DFT results

rVV10 predicts that HfZr2S3Se3 [#156] has an elastic constant C13 of 11.49 GPa, an elastic constant C33 of 43.00 GPa, an elastic constant C44 of 10.41 GPa and a Poisson's ratio (Hill average) of 0.241. HSEsol predicts that HfZrPb [#129] (using the HfZrSn cell parameters) has a density of states within about 0.2 eV of the Fermi level of 0.541 states/eV per atom. PBEsol predicts that Ca4Mg2BiAsSb2 [#6] has a mean distance from the Ca site to its first shell of neighbours of 3.376 Å. PBEsol gives Pt2NiAl3 [#160] (+1% (11-20) biaxial strain) a volume of 16.4 Å³/atom. PBEsol gives ScPdGa [Cmcm] a volume of 16.9 Å³/atom. MACE-MPA-0 (machine-learned potential) gives Na2InNbO4 [I-42m] (remark: doubtful: it relaxed to a cell whose proportions differ from the given one's by over 8%) a lowest optical phonon at the zone centre (negative if imaginary) of -68.84 cm⁻¹. GLLB-SC predicts that SnHfF6 [#225] has a mean electron mass of 0.98 m_e. PBEsol predicts that Sn2Ge5Pb [#160] has a density of states within about 0.2 eV of the Fermi level of 0.146 states/eV per atom, a shear modulus (Hill average) of 25.96 GPa, a Young's modulus (Hill average) of 66.39 GPa, an elastic constant C11 of 85.81 GPa, an elastic constant C12 of 33.06 GPa and an elastic constant C13 of 28.15 GPa. PET-MAD-S 1.6 (machine-learned potential) predicts that LaAgZnAl2 [I-4m2] has a bulk modulus of 76 GPa. PBEsol gives Rb4RuO4 [C2/m] (+2.25% shear strain between [100] and [010]) (remark: without LO-TO splitting) a top optical phonon of 687 cm-1. Stillinger-Weber (force field) predicts that CdHg2SeTe2 [#119] has a lowest optical phonon at the zone centre (negative if imaginary) of 50.53 cm⁻¹. r²SCAN predicts that Zn5NiO6 [#12] has an energy of formation of -1.46 eV/atom. HSE06 gives Zn4Si3GeN8 [P1] a calculated band gap of 4.57 eV. MACE-MPA-0 (machine-learned potential) gives NbNiAs [#189] an elastic constant C44 of 86.01 GPa, a Poisson's ratio (Hill average) of 0.358, a longitudinal speed of sound in a polycrystal of 5.776 km/s, a transverse speed of sound in a polycrystal of 2.716 km/s and an elastic Debye temperature of 374.5 K. LDA predicts that L21 TiPd2In has a bulk modulus of 180 GPa. PBEsol gives KAuSe2O8 [P-1] a bulk modulus of 11 GPa.